Computed values

Crystal  Case  Theory  Remark  Result
sublimation Ga2(C7H13N2)2(Me)4(s) → Ga2(C7H13N2)2(Me)4(g) (C7H13N2 has SMILES CC(C)[N-]C1=NCCC1)  molecular solid, space group: P21/c, formula units per primitive cell: 2, packing: hypothetical, from the Al analog  r2SCAN-D4//rev-vdW-DF2  the same calculation in rev-vdW-DF2 missed its lab check on differences between like compounds  electronic energy change on sublimation (no vibrational terms) 130.9 kJ/mol; enthalpy change on sublimation at 298 K 125.2 kJ/mol; D4 dispersion contribution to the static sublimation energy 87.9 kJ/mol
solid C12H28GeO4 (SMILES CC(C)[O][Ge]([O]C(C)C)([O]C(C)C)[O]C(C)C)  molecular solid, space group: I41/a, formula units per primitive cell: 2  PBE0-D4//rev-vdW-DF2  the same calculation in rev-vdW-DF2 missed its lab check on differences between like compounds  electronic energy change on sublimation (no vibrational terms) 90.8 kJ/mol; enthalpy change on sublimation at 298 K 86.7 kJ/mol; D4 dispersion contribution to the static sublimation energy 102.6 kJ/mol
sublimation In2(C5H9O2)2(Et)4(s) → In2(C5H9O2)2(Et)4(g) (C5H9O2 has SMILES [O-]CC1CCCO1)  molecular solid, space group: P21/c, formula units per primitive cell: 4, packing: hypothetical, from the Al analog  r2SCAN-D4//rev-vdW-DF2  the same calculation in rev-vdW-DF2 missed its lab check on differences between like compounds  electronic energy change on sublimation (no vibrational terms) 118.0 kJ/mol; sublimation enthalpy at 298 K, estimated as the static lattice energy magnitude minus 2RT 113.1 kJ/mol; D4 dispersion contribution to the static sublimation energy 80.5 kJ/mol
solid Co(C8H12P)(C8H12) (C8H12P has SMILES Cc1[p-]c(C)c(C)c1C, C8H12 has SMILES CC1=C(C)C(C)=C1C)  molecular solid, space group: P21/c, formula units per primitive cell: 4  r2SCAN+rVV10//rev-vdW-DF2  the same calculation in rev-vdW-DF2 missed its lab check on differences between like compounds  electronic energy change on sublimation (no vibrational terms) 114.2 kJ/mol; sublimation enthalpy at 298 K, estimated as the static lattice energy magnitude minus 2RT 109.2 kJ/mol
solid Ru(C6H4N)(C5H5) (C6H4N has SMILES [N-]=C=C1C=CC=C1)  molecular crystal, space group P212121, 4 formula units per primitive cell, hypothetical packing copied from the Fe analogue  r2SCAN+rVV10//rev-vdW-DF2  the same calculation in rev-vdW-DF2 missed its lab check on differences between like compounds  electronic energy change on sublimation (no vibrational terms) 111.4 kJ/mol; enthalpy change on sublimation at 298 K 105.4 kJ/mol
vaporization of 1/4 Nb4F20(s) as NbF5(g)  molecular crystal, SG C2/m, 1 f.u./primitive cell  rev-vdW-DF2  this method missed its lab check on differences between like compounds; this functional's sublimation energies depend on the pseudopotentials  electronic energy change on sublimation (no vibrational terms) 82.8 kJ/mol; enthalpy change on sublimation at 298 K 78.3 kJ/mol
solid Mo(C4H6)3 (C4H6 has SMILES C=CC=C)  type: molecular crystal, space group: P63/m, Z (primitive): 2, model: ordered (actual crystal disordered)  r2SCAN+rVV10//rev-vdW-DF2  the same calculation in rev-vdW-DF2 missed its lab check on differences between like compounds  electronic energy change on sublimation (no vibrational terms) 100.1 kJ/mol; enthalpy change on sublimation at 298 K 95.3 kJ/mol
solid Zr(C14H20NSi2)(NMe2) (C14H20NSi2 has SMILES C[Si](C)([N-][Si](C)(C)[c-]1cccc1)[c-]1cccc1)  molecular crystal, space group P21/c, 4 formula units per primitive cell  r2SCAN+rVV10//rev-vdW-DF2  the same calculation in rev-vdW-DF2 missed its lab check on differences between like compounds  electronic energy change on sublimation (no vibrational terms) 123.1 kJ/mol; sublimation enthalpy at 298 K, estimated as the static lattice energy magnitude minus 2RT 118.1 kJ/mol
solid Zr(C9H13)(C5H5)Cl2 (C9H13 has SMILES CCCCc1ccc[cH-]1)  molecular crystal, space group Pna21, 4 formula units per primitive cell  rev-vdW-DF2  this method missed its lab check on differences between like compounds; this functional's sublimation energies depend on the pseudopotentials  electronic energy change on sublimation (no vibrational terms) 129.9 kJ/mol; sublimation enthalpy at 298 K, estimated as the static lattice energy magnitude minus 2RT 124.9 kJ/mol; static sublimation energy without molecular relaxation 136.5 kJ/mol; negative of the intramolecular strain energy in the crystal -6.6 kJ/mol
solid-to-gas transition of Cu(OAc)  crystallizing as chains in P21/m, with Z = 4 for the primitive cell  r2SCAN-D4//rev-vdW-DF2  the same calculation in rev-vdW-DF2 missed its lab check on differences between like compounds; a free molecule has an imaginary mode  electronic energy change on sublimation (no vibrational terms) 294.4 kJ/mol; enthalpy change on sublimation at 298 K 286.9 kJ/mol; D4 dispersion contribution to the static sublimation energy 30.5 kJ/mol
solid Ir(C8H8)(C5H5) (C8H8 has SMILES C1=CC=CC=CC=C1)  molecular crystal, space group P21/c, 4 formula units per primitive cell, hypothetical packing copied from the Co analogue  PBE0-D4//rev-vdW-DF2  the same calculation in rev-vdW-DF2 missed its lab check on differences between like compounds  electronic energy change on sublimation (no vibrational terms) 98.3 kJ/mol; sublimation enthalpy at 298 K, estimated as the static lattice energy magnitude minus 2RT 93.4 kJ/mol; D4 dispersion contribution to the static sublimation energy 102.5 kJ/mol
solid W(C5Me5)(CF3)(CO)3 (CF3 has SMILES F[C-](F)F)  molecular crystal, space group Pna21, 4 formula units per primitive cell  r2SCAN-D4//rev-vdW-DF2  the same calculation in rev-vdW-DF2 missed its lab check on differences between like compounds  electronic energy change on sublimation (no vibrational terms) 105.4 kJ/mol; sublimation enthalpy at 298 K, estimated as the static lattice energy magnitude minus 2RT 100.5 kJ/mol; D4 dispersion contribution to the static sublimation energy 58.8 kJ/mol